{"formula": "LiAg₂Al", "sg": "P4/mmm", "case": "P4/mmm order with 67% unlike pairs", "xc": "TPSS", "remark": "doubtful: it includes the strain energy of another functional's geometry", "energy relative to the Fm-3m order [meV/atom]": 11.12}
{"formula": "Sc₂HfO₅", "sg": "Cmc2₁", "case": "-3.6% uniaxial strain along [100], other dimensions held", "xc": "PBEsol", "remark": "doubtful", "electron effective mass [electron masses]": 1.65}
{"formula": "ordered In₀.₅Ga₀.₅AlO₃", "sg": "R3", "case": "+2.4% biaxial strain in the (0001) plane", "xc": "PBE0@PBE", "calculated band gap [eV]": 4.95}
{"formula": "Ca2AlTaO6", "sg": "I4/m", "case": "-3% uniaxial strain along [100], other dimensions held", "xc": "LDA", "calculated smallest direct gap [eV]": 3.964}